{"compound": "amorphous SiO2 with 4.1 OH per nm²", "system": "C atom (in C16H41HfN4; bonded to 2 H, N and C; C-N 1.45 Å, C-C 1.52 Å; one of 5 alike) of reacted Hf(NEt2)4 (turned into C16H41HfN4 (with H from the slab, on O)), coverage 0.34 per nm²", "method": "PBEsol ΔSCF on r2SCAN+rVV10 geometries", "remark": "not checked against measurements; one small patch, and a learned potential made the glass; the surface is metastable, as it has a lower form; other products may be lower", "core-level C 1s binding-energy shift (relative to C bonded to 2 H, N and C in gaseous Hf(NEt2)4) [eV]": 0.03}